Q: What does PBEsol on r²SCAN geometries give for solute Al atoms in TaN in P-62m, No. 189 (rich limits from the elemental reference phases or the onset of spontaneous vacancy formation, neglecting secondary compound phases) (remark: the same calculation in r2SCAN missed its lab check; may not be converged with the cell's size; this route is in doubt)?
A: The equilibrium activation energy for diffusion by the Ta vacancy mechanism, relative to its most stable site (Ta-rich limit) is 7.13 eV and the activation energy for Ta-vacancy-mediated diffusion at equilibrium under N-rich conditions, referenced to the most stable site is 4.45 eV.